Calculated properties

We ran RPBE on an ordered alloy with silicon at a site fraction x = 1/16 on the molybdenum sublattice of Mo (molybdenum) in Im-3m (Mo15Si cell in Pm-3m, no net charge) and found that its average cell edge a reduced to the host unit cell is 3.162 angstrom.

When the reaction Ti(CH3)Cp2* → TiCp2* + CH3* on Si/Ti-terminated Ti5Si3(0001) is calculated with harmonic transition-state theory on optB88-vdW//rev-vdW-DF2 (remark: the same calculation in rev-vdW-DF2 missed its lab check on barriers; the program warned about an electronic state; an adsorbate's ring lies on the surface, and has nearly left its metal), the log10 of the forward rate constant in s⁻¹ at 200 °C is 7.2, the log10 of the forward rate constant in s⁻¹ at 300 °C is 8.3 and the log10 of the forward rate constant in s⁻¹ at 400 °C is 9.0.

When one F atom on free-standing graphene with a six-atom hole (one ring) whose 6 rim atoms each carry one F (translocation transition state) is calculated with rev-vdW-DF2 on r²SCAN+rVV10 geometries (remark: changing places with one of the sheet's atoms may be far easier; changing places with one of the sheet's atoms is probably far easier; the spin state depends on the k-mesh), the total magnetic moment μ_tot (spin contribution) is 0.81 Bohr magnetons.

We ran r²SCAN + harmonic transition-state theory on S_i migration in Ru (ruthenium) in P63/mmc (direction of maximum diffusivity, lying in (001), in 1 bar H2S + 1 bar H2, extrapolated from the dilute limit ignoring compound formation) (remark: not checked against measurements; the small cell strains the interstitial, raising its energy; the small cell strains the saddle, raising its energy) and found that its log₁₀ of the permeability Φ (atoms m⁻¹ s⁻¹) at 100 °C is -48.9, its log₁₀ of the permeability Φ (atoms m⁻¹ s⁻¹) at 400 °C is -18.3 and its log₁₀ of the permeability Φ (atoms m⁻¹ s⁻¹) at 800 °C is -4.1.